crystal  space group  functional  heat of formation [eV atom⁻¹]
As<sub>4</sub>S<sub>7</sub>  C2/m  r²SCAN+D4  -0.01